DFT results

formula & symmetry & case & functional & remark & result \\
\hline
AlB2-type YB2 & P6/mmm & - & DFT-r2SCAN & - & average DOS within approximately ±0.2 eV of the Fermi level 0.286 states/eV per atom; average Fermi velocity 6.494 10⁵ m/s; direction-averaged Drude plasma frequency 5.213 eV; intraband plasma energy for polarisation parallel to the basal plane 5.402 eV; Drude plasma energy ħω_p along the c axis 4.815 eV; orientationally averaged ρλ figure of merit 12.21 10⁻¹⁶ Ω m² \\
L12 ZrAl3 & Pm-3m & - & DFT (LDA) & - & average DOS within approximately ±0.2 eV of the Fermi level 0.436 states/eV per atom; average Fermi velocity 7.556 10⁵ m/s \\
NiB & Cmcm & at 9 GPa & DFT (LDA) & - & average DOS within approximately ±0.2 eV of the Fermi level 0.263 states/eV per atom; average Fermi velocity 5.041 10⁵ m/s \\
VWSi4 & Cmmm & - & LDA (VWN) & - & average DOS within approximately ±0.2 eV of the Fermi level 0.326 states/eV per atom \\
β-LiAl & Fd-3m & +1% biaxial strain in the (001) plane & DFT-PBE & - & average DOS within approximately ±0.2 eV of the Fermi level 0.176 states/eV per atom; average Fermi velocity 5.674 10⁵ m/s; direction-averaged Drude plasma frequency 3.019 eV; intraband plasma energy for polarisation parallel to the basal plane 3.180 eV; Drude plasma energy ħω_p along the c axis 2.668 eV; orientationally averaged ρλ figure of merit 32.98 10⁻¹⁶ Ω m² \\
hexagonal NbTaP2 & P-6m2 & - & DFT-PBE & - & average DOS within approximately ±0.2 eV of the Fermi level 0.183 states/eV per atom; average Fermi velocity 3.353 10⁵ m/s \\
trigonal Sn2Ni & P-3m1 & - & DFT-r2SCAN & - & average DOS within approximately ±0.2 eV of the Fermi level 0.392 states/eV per atom; average Fermi velocity 9.615 10⁵ m/s \\
ZrC2 & P6/mmm & - & WC & - & average DOS within approximately ±0.2 eV of the Fermi level 0.318 states/eV per atom; average Fermi velocity 8.036 10⁵ m/s \\
RuNbN2 & P-6m2 & on the lattice of TaNbN2 & AM05 & - & average DOS within approximately ±0.2 eV of the Fermi level 0.903 states/eV per atom; average Fermi velocity 2.656 10⁵ m/s \\
anti-CdI2-type silver subfluoride & - & uniaxial [1-100] strain of +2% & PBE+D3(BJ) & - & average DOS within approximately ±0.2 eV of the Fermi level 0.122 states/eV per atom \\
hexagonal GaTi2 & P6_3/mmc & - & DFT-r2SCAN & - & average DOS within approximately ±0.2 eV of the Fermi level 1.070 states/eV per atom \\
hexagonal MoReTaP3 & P-6 & - & PBE+rVV10L & - & average DOS within approximately ±0.2 eV of the Fermi level 0.363 states/eV per atom \\
tetragonal WTaSi4 & P4/mmm & - & DFT-r2SCAN & - & average DOS within approximately ±0.2 eV of the Fermi level 0.195 states/eV per atom; direction-averaged Drude plasma frequency 3.938 eV; intraband plasma energy for polarisation parallel to the basal plane 4.539 eV; orientationally averaged ρλ figure of merit 22.93 10⁻¹⁶ Ω m²; ρλ figure of merit for basal-plane transport 17.42 10⁻¹⁶ Ω m²; c-axis resistivity–mean free path product 62.32 10⁻¹⁶ Ω m² \\
rhombohedral Al2Ta3Ti3 & R32 & - & revPBE & - & average DOS within approximately ±0.2 eV of the Fermi level 1.386 states/eV per atom \\
ZrTe & P-6m2 & -1.2% uniaxial strain along [0001] & r2SCAN+SOC & doubtful & average DOS within approximately ±0.2 eV of the Fermi level 0.146 states/eV per atom \\
AlNb2C MAX phase & - & - & DFT (LDA) & - & average DOS within approximately ±0.2 eV of the Fermi level 0.400 states/eV per atom \\
tetragonal Hg2Ir & P4/mmm & - & WC & - & average DOS within approximately ±0.2 eV of the Fermi level 0.477 states/eV per atom \\
HfZrCN & P3m1 & - & WC & - & average DOS within approximately ±0.2 eV of the Fermi level 0.310 states/eV per atom; average Fermi velocity 5.243 10⁵ m/s \\
trigonal Al3PN2 & P3m1 & - & vdW-DF-C09 & - & average DOS within approximately ±0.2 eV of the Fermi level 0.120 states/eV per atom \\
hcp Y & P63/mmc & at 1.5 GPa & BLYP & - & average DOS within approximately ±0.2 eV of the Fermi level 1.935 states/eV per atom; average Fermi velocity 2.619 10⁵ m/s; direction-averaged Drude plasma frequency 4.388 eV; intraband plasma energy for polarisation parallel to the basal plane 3.715 eV; Drude plasma energy ħω_p along the c axis 5.493 eV; orientationally averaged ρλ figure of merit 9.026 10⁻¹⁶ Ω m² \\
fluorite-type Ga2Au & - & uniaxial [001] strain of +1.2% & DFT-PBEsol & - & average DOS within approximately ±0.2 eV of the Fermi level 0.304 states/eV per atom; average Fermi velocity 11.24 10⁵ m/s; direction-averaged Drude plasma frequency 7.639 eV; intraband plasma energy for polarisation parallel to the basal plane 7.569 eV; Drude plasma energy ħω_p along the c axis 7.778 eV; orientationally averaged ρλ figure of merit 10.22 10⁻¹⁶ Ω m² \\
tetragonal Pt2GeSi & P4/mmm & at the lattice parameters of Ru2GeSi & LDA (VWN) & - & average DOS within approximately ±0.2 eV of the Fermi level 0.280 states/eV per atom; average Fermi velocity 10.10 10⁵ m/s \\
hcp Sc & P63/mmc & - & DFT (LDA) & doubtful & average DOS within approximately ±0.2 eV of the Fermi level 1.884 states/eV per atom \\
tetragonal zirconium dihydride & - & at a pressure of 4 GPa & DFT-r2SCAN & - & average DOS within approximately ±0.2 eV of the Fermi level 0.183 states/eV per atom; average Fermi velocity 4.783 10⁵ m/s; direction-averaged Drude plasma frequency 3.854 eV; intraband plasma energy for polarisation parallel to the basal plane 3.813 eV; Drude plasma energy ħω_p along the c axis 3.936 eV; orientationally averaged ρλ figure of merit 19.23 10⁻¹⁶ Ω m² \\
TiNbRu2 & P4/mmm & - & DFT-r2SCAN & - & average DOS within approximately ±0.2 eV of the Fermi level 0.690 states/eV per atom; average Fermi velocity 3.699 10⁵ m/s; direction-averaged Drude plasma frequency 4.695 eV; intraband plasma energy for polarisation parallel to the basal plane 5.051 eV; Drude plasma energy ħω_p along the c axis 3.887 eV; orientationally averaged ρλ figure of merit 10.78 10⁻¹⁶ Ω m² \\
AlTi2N MAX phase & - & - & AM05 & - & average DOS within approximately ±0.2 eV of the Fermi level 0.465 states/eV per atom \\
tetragonal Zr2HfN3 & I4/mmm & - & optB88-vdW & - & average DOS within approximately ±0.2 eV of the Fermi level 0.306 states/eV per atom \\
fcc La & Fm-3m & +1% biaxial strain in the (001) plane & WC & - & average DOS within approximately ±0.2 eV of the Fermi level 1.799 states/eV per atom; average Fermi velocity 4.585 10⁵ m/s \\
tetragonal AlCuAgTi & P4mm & - & DFT-r2SCAN & - & average DOS within approximately ±0.2 eV of the Fermi level 0.638 states/eV per atom; average Fermi velocity 4.122 10⁵ m/s \\
tetragonal NbSiC2 & P-4m2 & - & DFT-r2SCAN & - & average DOS within approximately ±0.2 eV of the Fermi level 0.648 states/eV per atom; average Fermi velocity 3.533 10⁵ m/s; direction-averaged Drude plasma frequency 4.694 eV; intraband plasma energy for polarisation parallel to the basal plane 5.043 eV; Drude plasma energy ħω_p along the c axis 3.903 eV; orientationally averaged ρλ figure of merit 9.694 10⁻¹⁶ Ω m² \\
rock-salt yttrium monoselenide & - & (001) plane strained biaxially by -2% & DFT-PBE & - & average DOS within approximately ±0.2 eV of the Fermi level 0.488 states/eV per atom; average Fermi velocity 8.390 10⁵ m/s; strain energy per atom 14.28 meV per atom; ⟨σ∥⟩ (tension positive) -4.882 GPa \\
L12 LaPd3 & Pm-3m & - & DFT (LDA) & - & average DOS within approximately ±0.2 eV of the Fermi level 0.241 states/eV per atom; average Fermi velocity 7.320 10⁵ m/s; G_Hill 55.23 GPa; modulus of elasticity (Hill average) 146.9 GPa; stiffness matrix element C11 206.5 GPa; stiffness matrix element C12 113.0 GPa \\